Computed values

β-gallium(III) oxide, substitutional As on the O site (AsO), charge 0, spin 1/2, on the O site with 3 Ga at a mean 1.91 Å, about Cs symmetry, nucleus: Ga with 3 O at 1.83 to 1.84 Å and 1 As at 2.26 Å, 2.26 Å from the atom with the most spin
functional: PBEsol on HSE06 geometries
remark: this charge is never the stable one
quadrupole coupling eQVzz/h of ⁶⁹Ga: -5.90 MHz
net spin on the atom (in its Voronoi cell): 0.011 electrons

α-gallium(III) nitride, O-vacancy pair (ON–VGa), charge +1, spin 3/2, about Cs symmetry, nucleus: Ga with 4 N at 1.93 to 1.94 Å, 1.93 Å from the atom with the most spin, mean of 2 alike, the lower in isotropic coupling's size of 2 such
functional: DD-PBE0 on HSE06 geometries
remark: a state with opposed spins is lower; the ground state is unsure
quadrupole coupling eQVzz/h of ⁶⁹Ga: 10.2 MHz
net spin on the atom (in its Voronoi cell): -0.004 electrons

IGZO (P2/m), substitutional Mn on the Ga site (MnGa), Ga and Zn ordered in rows, charge +1, spin 3/2, about Cs symmetry, nucleus: Ga with 5 O at 1.86 to 2.17 Å, 3.36 Å from the atom with the most spin, mean of 2 alike
functional: hybrid DFT (HSE06)
quadrupole coupling eQVzz/h of ⁶⁹Ga: 10.7 MHz
field-gradient asymmetry η: 0.88
net spin on the atom (in its Voronoi cell): 0.007 electrons
net s spin on the atom (in its PAW sphere): 0.004 electrons
net p spin on the atom (in its PAW sphere): 0.005 electrons
net d spin on the atom (in its PAW sphere): 0.001 electrons